Computed values

ordered CuIn0.5Ga0.5O2 (space group P-6m2) | HSE03 | computed lowest direct band-gap energy E_dir: 2.426 eV